Calculated properties

LaAu3Sc4O12 (Im-3, no. 204) / r²SCAN / 5d-projected electron count per La site in the occupied bands 1.1 / La 5d-band center vs. VBM (occupied states) -2.51 eV / 4f-projected electron count per La site in the occupied bands 0.2 / La 4f-band center vs. VBM (occupied states) -1.56 eV / 5d-projected electron count per Au site in the occupied bands 8.8 / Au 5d-band center vs. VBM (occupied states) -3.38 eV
Er5V2O12 (P-1, no. 2) / r2SCAN+U (remark: 4f levels left out) / theoretical direct gap E_g^dir 1.10 eV
(ClO2)BF4 (Cc, no. 9) / r2SCAN+rVV10 / electron band mass 7.50 mₑ
Pt5CdP (P4/mmm, no. 123) / r²SCAN / elastic stiffness C11 296 GPa / elastic stiffness C12 225 GPa / elastic stiffness C13 153 GPa / elastic stiffness C33 322 GPa / elastic stiffness C44 54.4 GPa / elastic stiffness C66 129 GPa